According to r²SCAN+SOC, BaCuGaSn2 (I4mm) has a formation energy of -0.45 eV atom⁻¹.
According to SevenNet-0 (machine-learned potential), InTlBi2 (I-42d) has a formation energy of 0.09 eV atom⁻¹.
According to PET-OMat-S (machine-learned potential), Mo3 Pt2 Rh1 (P4/mmm) has a formation energy of -0.25 eV atom⁻¹.
According to BLYP, Ir1 Mo4 Rh3 (I4/mmm) (remark: doubtful: it includes the strain energy of another functional's geometry) has a formation energy of -0.17 eV atom⁻¹.
According to BEEF-vdW, Hf2Ti3VN6 (P-3m1) has a formation energy of -1.51 eV atom⁻¹.
At the r²SCAN level, N3 Nb1 Ti1 Zr1 (Imm2) shows a formation energy of -1.65 eV atom⁻¹.
At the PET-OMat-S (machine-learned potential) level, Fe1 Pt5 (Cmmm) shows a formation energy of -0.16 eV atom⁻¹.
At the SevenNet-0 (machine-learned potential) level, K2Rb2SeSO6 (P3m1) shows a formation energy of -1.63 eV atom⁻¹.
According to HSE06, Au4Si (I-42m) has a formation energy of -0.02 eV atom⁻¹.
At the PBEsol level, Ag1 Au1 Rb2 Te2 (P-6m2) shows a formation energy of -0.62 eV atom⁻¹.
According to r²SCAN, As1 Nb1 Ru1 (F-43m) has a formation energy of -0.61 eV atom⁻¹.
At the r²SCAN level, Ni1 Te1 Zn1 (F-43m) shows a formation energy of -0.19 eV atom⁻¹.
According to PBEsol, At1 Au1 (F-43m) has a formation energy of 0.05 eV atom⁻¹.
According to MACE-MPA-0 (machine-learned potential), Ge2 Pt6 S1 (P-62m) (remark: doubtful: it relaxed to a cell whose proportions differ from the given one's by over 8%) has a formation energy of -0.14 eV atom⁻¹.
According to HSE06, Au1 Br1 Cs2 (R3m) has a formation energy of -1.09 eV atom⁻¹.
According to PBEsol, Ge1 O4 Sr3 (Amm2) has a formation energy of -2.45 eV atom⁻¹.
At the r²SCAN level, YLuV2O8 (I-4) shows a formation energy of -3.25 eV atom⁻¹.
At the MACE-MPA-0 (machine-learned potential) level, B2 C2 Lu1 (P4/mbm) shows a formation energy of -0.50 eV atom⁻¹.
According to PBEsol, Cu2 P2 Y1 (P-3m1) has a formation energy of -0.78 eV atom⁻¹.
According to LDA, Pt1 W2 (I4/mcm) (remark: doubtful: it includes the strain energy of another functional's geometry) has a formation energy of 0.13 eV atom⁻¹.
At the AM05 level, VRuCoSi3 (R3m) (remark: doubtful: it includes the strain energy of another functional's geometry) shows a formation energy of -0.39 eV atom⁻¹.
According to HSE06, Hf3V3C5N (P4/mmm) (remark: doubtful) has a formation energy of -0.75 eV atom⁻¹.
According to HSE06, Al2 In1 Mn1 (I4/mmm) has a formation energy of 0.05 eV atom⁻¹.
At the PET-OMat-S (machine-learned potential) level, Br4 Cl2 Cs2 Te1 (I4/mmm) shows a formation energy of -1.34 eV atom⁻¹.
At the PET-OMat-S+D3(BJ) (machine-learned potential) level, I1 Li1 Mg1 Te1 (R3m) shows a formation energy of -1.09 eV atom⁻¹.
At the r²SCAN level, Rh4 Ta3 V1 (I4/mmm) shows a formation energy of -0.46 eV atom⁻¹.
According to HSE06, Ge2 Ni1 Y1 Zn1 (I-4m2) has a formation energy of -0.62 eV atom⁻¹.
At the PET-OMat-S (machine-learned potential) level, Ga1 In3 N5 Sc1 (R3m) shows a formation energy of -0.37 eV atom⁻¹.
According to HSE06, SrCaSi (F-43m) has a formation energy of -0.42 eV atom⁻¹.
According to r²SCAN, Pt4SeS3 (I-42m) has a formation energy of -0.49 eV atom⁻¹.
At the PET-OMat-S+D3(BJ) (machine-learned potential) level, Sc1 Si1 Te3 (P-31m) shows a formation energy of -0.67 eV atom⁻¹.
At the LDA level, CaMgAg (I4mm) shows a formation energy of -0.23 eV atom⁻¹.